Computed values

With PBEsol on HSE06 geometries, we obtain for C on N's site next to Ti on Al's site in wurtzite AlN (P63mc) (charge +1, spin 1/2, about C3v symmetry, nucleus: Al with 3 N at 1.87 to 1.89 Å and 1 C at 1.98 Å, 1.98 Å from the atom with the most spin, mean of 3 alike) (remark: the isotropic part lacks core polarization) an isotropic hyperfine parameter a for ²⁷Al of -16.1 MHz and an axial part b of the aluminum-27 hyperfine interaction (A∥ = A_iso + 2b) of 1.77 MHz. Calculations on C_Al–La_Al in alpha-aluminum(III) oxide (charge +2, spin 1/2, about C1 symmetry, nucleus: Al with 5 O at 1.79 to 1.97 Å, 2.69 Å from the atom with the most spin) with DD-PBE0 on HSE06 geometries (remark: the isotropic part lacks core polarization) yield an isotropic hyperfine parameter a for ²⁷Al of -12.0 MHz and an axial part b of the aluminum-27 hyperfine interaction (A∥ = A_iso + 2b) of 0.70 MHz. With DD-PBE0 on HSE06 geometries, we obtain for Al_Hf–N_O in hafnium zirconate (Pc, monoclinic) (polar orthorhombic phase, Hf and Zr in alternate (001) planes, charge +1, spin 1/2, on the O site with 2 Hf and 1 Zr at a mean 2.11 Å, about C1 symmetry, nucleus: Al with 4 O at 1.81 to 2.00 Å and 1 N at 1.93 Å, part of the defect, 1.93 Å from the atom with the most spin) (remark: the isotropic part lacks core polarization) an isotropic hyperfine parameter a for ²⁷Al of -32.5 MHz and an axial part b of the aluminum-27 hyperfine interaction (A∥ = A_iso + 2b) of 0.72 MHz. With DD-PBE0 on HSE06 geometries, we obtain for Al_Ge–Ga_Ge in argutite (germanium(IV) oxide) (charge 0, spin 1, about Cs symmetry, nucleus: Al with 6 O at 1.84 to 2.00 Å, part of the defect, 2.0 Å from the atom with the most spin) (remark: the isotropic part lacks core polarization) an isotropic hyperfine parameter a for ²⁷Al of -7.34 MHz and an axial part b of the aluminum-27 hyperfine interaction (A∥ = A_iso + 2b) of 0.52 MHz. Calculations on Al_Si–B_C in 4H-carborundum (4H polytype, charge +1, spin 1/2, on the hexagonal site of Si and the quasi-cubic site of C, about Cs symmetry, nucleus: Al with 3 C at 1.93 Å and 1 B at 2.38 Å, part of the defect, 2.38 Å from the atom with the most spin) with HSE06 (remark: this charge is never the stable one; probably depends on the cell's size; the isotropic part lacks core polarization) yield an isotropic hyperfine parameter a for ²⁷Al of -10.9 MHz and an axial part b of the aluminum-27 hyperfine interaction (A∥ = A_iso + 2b) of 0.84 MHz.